AlN (space group Fm-3m) by N12 -> ΔE relative to the WZ phase 106.5 meV per atom